GGA-PBEsol gives Sn3Si3C8 [R3m] (at 6 GPa) a volume of 11.7 Å³/atom.
GGA-PBEsol predicts that scheelite lutetium orthoniobate (remark: doubtful: two programs disagree under PBEsol) has a formation energy from the elements of -3.24 eV/atom.
r²SCAN gives intermetallic CaZr<sub>2</sub>Mo [P4/mmm] a formation energy from the elements of 0.14 eV/atom.
HSE gives Au<sub>2</sub>CuAgIn<sub>4</sub>Te<sub>8</sub> [Amm2] ((001) biaxial strain, ε = +1%) a calculated E<sub>g</sub> (direct) of 0.328 eV.
BLYP predicts that Lu2SbO2 [I4/mmm] has a calculated bandgap energy of 0.00 eV.
r²SCAN predicts that Sr7In3O2 [Cmmm] (+2% uniaxial strain along [100]) has a longest In bond length in the first coordination shell of 3.771 Å and a mean ε<sub>trans</sub> of -0.541 %.
GGA-PBEsol gives GePbC [I4<sub>1</sub>md] a volume of 20.0 Å³/atom.
GGA-PBEsol gives Ba<sub>2</sub>NiPtS<sub>6</sub> (barium nickel platinum sulfide) [P3m1] a volume of 21.6 Å³/atom.